Computed values

Task: estimate the r2SCAN meta-GGA result for orthorhombic Tb2GeB2O8 (space group Pbcn) (at 600 K).
Answer: cubic force at classical thermal amplitudes (% of harmonic) 17, percentage contribution of four-phonon processes to the scattering of heat-carrying phonons 8 and percentage of κ_lat carried by phonon coherences 20

Q: What does r2SCAN meta-GGA give for Ba3MgIr2O9 (space group P-3m1) (at 600 K)?
A: The cubic force at classical thermal amplitudes (% of harmonic) is 23, the percentage contribution of four-phonon processes to the scattering of heat-carrying phonons is 9 and the percentage of κ_lat carried by phonon coherences is 11.

Task: estimate the r2SCAN+rVV10 result for monoclinic PdSe2O5 (space group C2/c) (at 600 K).
Answer: cubic force at classical thermal amplitudes (% of harmonic) 21, percentage contribution of four-phonon processes to the scattering of heat-carrying phonons 14 and percentage of κ_lat carried by phonon coherences 15

Q: What does r2SCAN+rVV10 give for rhombohedral Sr3Ca5Te8 (space group R-3m) (at 600 K)?
A: The cubic force at classical thermal amplitudes (% of harmonic) is 28 and the percentage contribution of four-phonon processes to the scattering of heat-carrying phonons is 16.

Task: estimate the r2SCAN+rVV10 result for wurtzite cadmium(II) sulfide (space group P63mc) (at 300 K).
Answer: cubic force at classical thermal amplitudes (% of harmonic) 23, percentage contribution of four-phonon processes to the scattering of heat-carrying phonons 39 and percentage of κ_lat carried by phonon coherences 0.00

Task: estimate the r2SCAN+U result for MgNi2O4 (space group I41/a) (at 600 K).
Answer: cubic force at classical thermal amplitudes (% of harmonic) 21, percentage contribution of four-phonon processes to the scattering of heat-carrying phonons 5 and percentage of κ_lat carried by phonon coherences 7

Q: What does r2SCAN meta-GGA give for RbSm3F10 (space group Fm-3m) (at 600 K)?
A: The cubic force at classical thermal amplitudes (% of harmonic) is 27, the percentage contribution of four-phonon processes to the scattering of heat-carrying phonons is 19 and the percentage of κ_lat carried by phonon coherences is 32.

Task: estimate the r2SCAN+U result for NdCrO3 (space group Pnma) (at 600 K).
Answer: cubic force at classical thermal amplitudes (% of harmonic) 19, percentage contribution of four-phonon processes to the scattering of heat-carrying phonons 8 and percentage of κ_lat carried by phonon coherences 12